tetragonal K2NaLaF6 (space group I4/m, No. 87) | DFT (PBEsol) (remark: doubtful) | hole mass (harmonic mean over directions) 3.903 m_e
tetragonal CdIn2GeP4 (space group I-42m, No. 121) | DFT (PBEsol) | hole mass (harmonic mean over directions) 0.146 m_e